{"compound": "hexagonal lanthanum oxide", "space_group": "P-3m1", "system": "zirconium atom occupying a lanthanum lattice site (Zr_La), charge 0, spin 1/2, about Cs symmetry, nucleus: La with 7 O at 2.32 to 2.79 Å, 3.72 Å from the atom with the most spin", "method": "r2SCAN on HSE06 geometries", "remark": "hardly checked against measurements for such a metal; this charge is never the stable one; the isotropic part lacks core polarization", "¹³⁹La Fermi contact hyperfine coupling [MHz]": 44.0, "anisotropic HF constant b of ¹³⁹La (defined by A∥ = a + 2b) [MHz]": -0.84}